First-principles data

When MoPt4 [I4/mmm] is calculated with PBEsol, the N(E) within ~0.4 eV of E_F is 1.023 states/eV per atom, the Voigt–Reuss–Hill shear modulus is 108.9 GPa, the modulus of elasticity (Hill average) is 290.2 GPa, the elastic tensor component C11 is 489.6 GPa, the elastic tensor component C12 is 153.7 GPa and the elastic tensor component C13 is 226.9 GPa.